Computed values

RbCuTe [P213] was studied in DFT (PBEsol), where its formation energy equals -0.48 eV per atom.
Within r²SCAN+rVV10, Ga2ZnSiAs4 [P-42m] is found to have a formation energy of -0.33 eV per atom.
Within r²SCAN+rVV10, RhPt2Bi2Te4 [P-3m1] is found to have a formation energy of -0.32 eV per atom.
L12-ordered Pd3Ni was studied in DFT (r2SCAN), where its formation energy equals 0.03 eV per atom.
rock-salt PbSe [Fm-3m] was studied in vdW-DF3-opt2, where its formation energy equals -0.56 eV per atom. Experiment gives it a formation enthalpy of -102.9 kJ/mol (298 K).
Cs3HI2 [Amm2] was studied in r²SCAN+rVV10, where its formation energy equals -1.25 eV per atom.
AgScZr2Te6 [P312] was studied in DFT (r2SCAN), where its formation energy equals -1.00 eV per atom.
Within DFT (r2SCAN), Hf2AlLiN4 [Pc] is found to have a formation energy of -1.59 eV per atom.
ZnMgAs2 [Pca2_1] was studied in DFT (r2SCAN), where its formation energy equals -0.38 eV per atom.
hexagonal Y2O3 [P-3m1] was studied in DFT (r2SCAN), where its formation energy equals -3.82 eV per atom. In the lab, Y2O3 (C) shows a formation enthalpy of -1905.3 kJ/mol, or -3.9494 eV/atom (298 K).
Rh3Nb [Pm-3m] was studied in DFT (r2SCAN), where its formation energy equals -0.57 eV per atom.
Within r²SCAN+rVV10, Sc2Cr3O12 [P-1] is found to have a formation energy of -2.40 eV per atom.
Within DFT (r2SCAN), Sn8Tl3Rb4CsO12 [R3] is found to have a formation energy of -1.38 eV per atom.
Within DFT (r2SCAN), Ti12Zn5MgO30 [P1] is found to have a formation energy of -2.95 eV per atom.
Within r²SCANh, Cd3Mg45N32 [R3] is found to have a formation energy of -0.83 eV per atom.
Al25Cu5TeS39 [P1] was studied in r²SCAN+rVV10, where its formation energy equals -1.14 eV per atom.
W4Nb2Ta7NaSe2 [P4/mmm] was studied in DFT (r2SCAN), where its formation energy equals -0.29 eV per atom.
Within DFT (r2SCAN), GaTaCo2 [Fm-3m] is found to have a formation energy of -0.37 eV per atom.
Li2La2Ge3 [Cmcm] was studied in DFT (r2SCAN), where its formation energy equals -0.81 eV per atom.
Ti6CaO12 [C2/m] was studied in DFT (r2SCAN), where its formation energy equals -3.29 eV per atom.
Within r²SCAN+rVV10, ZnMgO2 [Cmmm] is found to have a formation energy of -2.26 eV per atom.
Ga23ReB8N32 [P1] was studied in hybrid DFT (HSE06), where its formation energy equals -0.48 eV per atom.
Within DFT (r2SCAN), Hf31RuO64 [P1] is found to have a formation energy of -3.69 eV per atom.
Within DFT (r2SCAN), RuMgBaLiSi [P4/nmm] is found to have a formation energy of -0.34 eV per atom.